formula & symmetry & functional & result \\
\hline
potassium barium niobium sulfide KBaNbS$_4$ & Pnma & r2SCAN+rVV10 shifted to the HSE06 gap & refractive index at 589 nm (along a) 2.41; refractive index at 589 nm (along b) 2.48; refractive index at 589 nm (along c) 2.45 \\
C$_6$H$_4$Cl$_4$GaNSTe & P$\bar{1}$ & r2SCAN+rVV10 shifted to the HSE06 gap & refractive index at 589 nm (at 32° from a) 1.78; refractive index at 589 nm (at 45° from c) 2.46; refractive index at 589 nm (at 49° from b) 3.51 \\
radium gadolinium silver sulfide RaGdAgS$_3$ & C2/m & r2SCAN+rVV10 shifted to the HSE06 gap & refractive index at 589 nm (perpendicular to the bc plane) 2.57; refractive index at 589 nm (along c) 2.61; refractive index at 589 nm (along b) 2.65 \\
rubidium cadmium neptunium telluride RbCdNpTe$_3$ & P2$_1$/m & r2SCAN+rVV10 shifted to the HSE06 gap & refractive index at 589 nm (at 34° from c) 2.63; refractive index at 589 nm (at 51° from a) 3.32; refractive index at 589 nm (along b) 3.41 \\
C$_5$H$_8$N$_4$O$_2$ & Pca2$_1$ & r2SCAN+rVV10 shifted to the HSE06 gap & refractive index at 589 nm (along a) 1.70; refractive index at 589 nm (along b) 1.71; refractive index at 589 nm (along c) 1.52 \\
NaLuAs2O7 & C2 & r2SCAN shifted to the HSE06 gap & refractive index at 589 nm (at 23° from a) 1.71; refractive index at 589 nm (at 35° from c) 1.72; refractive index at 589 nm (along b) 1.73 \\
CsRb2Sb2Br9 & P-3m1 & r2SCAN+rVV10 shifted to the HSE06 gap & refractive index at 589 nm (across c) 2.44; refractive index at 589 nm (along c) 2.47 \\
HfGeVO$_6$ & P4$_2$nm & r2SCAN+U shifted to the HSE06 gap & refractive index at 589 nm (across c) 2.24; refractive index at 589 nm (along c) 2.30 \\
silver bismuth disulfide & R$\bar{3}$m & r2SCAN shifted to the HSE06 gap & refractive index at 589 nm (across c) 5.28; refractive index at 589 nm (along c) 4.49 \\
SnVO(PO$_4$) & P$\bar{1}$ & r2SCAN+U shifted to the HSE06 gap & refractive index at 589 nm (perpendicular to the ab plane) 2.06; refractive index at 589 nm (at 26° from a) 2.12; refractive index at 589 nm (at 31° from b) 2.20 \\
cesium thallium titanium bromide CsTl$_2$TiBr$_6$ & C2/m & r2SCAN+U+rVV10 shifted to the HSE06 gap & refractive index at 589 nm (at 29° from c) 1.99; refractive index at 589 nm (along b) 2.00; refractive index at 589 nm (at 52° from a) 2.04 \\
ZrP$_2$S$_6$ & P4$_2$/m & r2SCAN shifted to the HSE06 gap & refractive index at 589 nm (across c) 2.56; refractive index at 589 nm (along c) 2.80 \\
CaCrP$_2$O$_7$ & P$\bar{1}$ & r2SCAN+U shifted to the HSE06 gap & refractive index at 589 nm (at 39° from c) 1.66; refractive index at 589 nm (at 47° from a) 1.67; refractive index at 589 nm (at 13° from b) 1.69 \\
BaRhAsO$_6$ & P312 & r2SCAN shifted to the HSE06 gap & refractive index at 589 nm (across c) 2.38; refractive index at 589 nm (along c) 2.32 \\
potassium silver cadmium bromide K$_2$AgCdBr$_5$ & Cmc2$_1$ & r2SCAN+rVV10 shifted to the HSE06 gap & refractive index at 589 nm (along a) 1.90; refractive index at 589 nm (along b) 1.90; refractive index at 589 nm (along c) 1.91 \\
RhAt$_3$ & C2/m & r2SCAN+rVV10 shifted to the HSE06 gap & refractive index at 589 nm (nearly perpendicular to the ab plane) 3.78; refractive index at 589 nm (at 6° from a) 4.32; refractive index at 589 nm (along b) 4.55 \\
Rb4H2S & I41/amd & r2SCAN+rVV10 shifted to the HSE06 gap & refractive index at 589 nm (across c) 1.77; refractive index at 589 nm (along c) 1.72 \\
strontium gallium iodide SrGa$_2$I$_6$ & R3 & r2SCAN+rVV10 shifted to the HSE06 gap & refractive index at 589 nm (across c) 2.18; refractive index at 589 nm (along c) 2.15 \\
C$_{11}$H$_7$Br$_2$N$_5$O$_6$ & P$\bar{1}$ & r2SCAN+rVV10 shifted to the HSE06 gap & refractive index at 589 nm (at 24° from c) 1.55; refractive index at 589 nm (at 34° from b) 2.06; refractive index at 589 nm (at 30° from a) 2.21 \\
AgGaTeSe & Cc & r2SCAN+rVV10 shifted to the HSE06 gap & refractive index at 589 nm (at 46° from c) 3.26; refractive index at 589 nm (at 10° from a) 3.34; refractive index at 589 nm (along b) 3.34 \\
yttrium aluminum iridium oxide YAlIrO$_6$ & P$\bar{3}$1c & r2SCAN shifted to the HSE06 gap & refractive index at 589 nm (across c) 3.40; refractive index at 589 nm (along c) 2.95 \\
cesium neodymium chromium oxide Cs$_3$NdCr$_3$O$_{12}$ & C2/c & r2SCAN shifted to the HSE06 gap & refractive index at 589 nm (at 54° from a) 1.91; refractive index at 589 nm (along b) 1.93; refractive index at 589 nm (at 36° from c) 1.96 \\
ordered Na$_{0.5}$Li$_{0.5}$CuCl$_2$ & I$\bar{4}$2m & r2SCAN shifted to the HSE06 gap & refractive index at 589 nm (across c) 1.78; refractive index at 589 nm (along c) 1.73 \\
C$_{18}$H$_{24}$O$_2$ & P$\bar{1}$ & r2SCAN+rVV10 shifted to the HSE06 gap & refractive index at 589 nm (at 60° from a) 1.57; refractive index at 589 nm (at 26° from c) 1.91; refractive index at 589 nm (at 26° from b) 1.97 \\